First-principles data

Formula & Symmetry & Theory & Reflectance (450 nm) [%] & Reflectance (550 nm) [%] & Reflectance (633 nm) [%] & Reflectance (650 nm) [%] \\
\hline
Ba$_2$Ni$_3$As$_4$ & Fmmm, orthorhombic & DFT-r2SCAN & 44 & 42 & 42 & 42 \\
MgNiCu & Imma & DFT-r2SCAN & 60 & 65 & 67 & 67 \\
Ti6InAl & P-6m2 & DFT-r2SCAN & 53 & 53 & 56 & 54 \\
Sc$_2$TiRu$_2$ & Cmmm, orthorhombic & DFT-r2SCAN & 49 & 52 & 53 & 53 \\
NbCoRuGa & F$\bar{4}$3m, cubic & DFT-r2SCAN & 56 & 51 & 47 & 47 \\
Sc$_2$Au$_8$Al & Immm, orthorhombic & DFT-r2SCAN & 55 & 60 & 61 & 60 \\
ScPt5Zn4 & P4/mmm & DFT-r2SCAN & 53 & 57 & 64 & 64 \\
Y$_3$AgAl$_8$ & R3m, rhombohedral & DFT-r2SCAN & 60 & 63 & 62 & 61 \\
Mn$_2$RhCu & Pmm2, orthorhombic & DFT-r2SCAN & 55 & 57 & 57 & 58 \\
Ca$_2$MgAu$_2$Al$_3$ & Cm, monoclinic & DFT-r2SCAN & 59 & 53 & 49 & 50 \\
Cu$_{15}$Zn$_4$Ge & P4/mmm, tetragonal & DFT-r2SCAN & 50 & 71 & 82 & 84 \\
Ca$_2$Ir$_4$Ge$_3$Si & P$\bar{4}$m2, tetragonal & DFT-r2SCAN & 49 & 52 & 56 & 57 \\
Ru$_3$IrO$_8$ & Immm, orthorhombic & DFT-r2SCAN & 21 & 26 & 46 & 47 \\
Sr$_2$AgAu & P2$_1$/m, monoclinic & DFT-r2SCAN & 46 & 52 & 55 & 55 \\
Hf3Au2In3 & P-62m & DFT-r2SCAN & 52 & 50 & 60 & 61 \\
Sc2SnP & R-3m & DFT-r2SCAN & 46 & 45 & 50 & 52 \\